YB2C2 (P4/mbm); r2SCAN; volumetric mass density: 4.38 g/cc; E_compound − E_competing phases: -43 meV per atom; cohesive energy: 6.87 eV/atom; density of states at the Fermi energy: 0.18 per eV per atom
Hg2SbOF6 (Fd-3m); r2SCAN+rVV10; volumetric mass density: 7.49 g/cc; E_compound − E_competing phases: 25 meV per atom; cohesive energy: 3.14 eV/atom; density of states at the Fermi energy: 0.02 per eV per atom
BaAg2(O2)Br2 (I4/mmm); r2SCAN+rVV10; volumetric mass density: 6.23 g/cc; E_compound − E_competing phases: 131 meV per atom; cohesive energy: 3.56 eV/atom
ZnBeTe2 (I-42d); r2SCAN; volumetric mass density: 5.38 g/cc; E_compound − E_competing phases: 7 meV per atom; cohesive energy: 2.96 eV/atom
Ra2HgSn (Fm-3m); r2SCAN; volumetric mass density: 7.84 g/cc; E_compound − E_competing phases: -26 meV per atom; cohesive energy: 2.30 eV/atom
2H-gallium(II) sulfide; r2SCAN+rVV10; volumetric mass density: 3.93 g/cc; E_compound − E_competing phases: -91 meV per atom; cohesive energy: 3.83 eV/atom; vs lab value: density = 3.86 g/cm³ (298 K)
Cs3AlSb2 (P21/c); r2SCAN+rVV10; volumetric mass density: 4.14 g/cc; E_compound − E_competing phases: 24 meV per atom; cohesive energy: 2.53 eV/atom
Sc3TaB6 (Amm2); r2SCAN; volumetric mass density: 5.83 g/cc; E_compound − E_competing phases: 67 meV per atom; cohesive energy: 6.51 eV/atom; density of states at the Fermi energy: 0.29 per eV per atom